Calculated properties

Formula	Space group	System	Method	Result
SnInAuTe4	I-4	keeping the AgInSnTe4 lattice	HSE06	calculated band gap 0.93 eV
NiPdFe	Ama2	-	PET-OMat-S (machine-learned potential)	volume 12.9 Å³ per atom